Computed values

Compound; Space group; Method; Result; measured
Heusler Co2TiSn; #225; r2SCAN; "mass density 8.50 g/cm3; cohesive energy Ec 4.72 eV atom⁻¹; electronic DOS g(EF) 0.214 per eV per atom"; density 8.49 g/cm³ (AlCu2Mn type, X-ray density)
BaFe3AsO7; #166; r²SCAN+U; "largest atomic magnetic moment 3.71 μB; μ_0M_s 0.00 T; energy advantage of parallel spin alignment over the best alternative arrangement -201 meV per magnetic atom"; -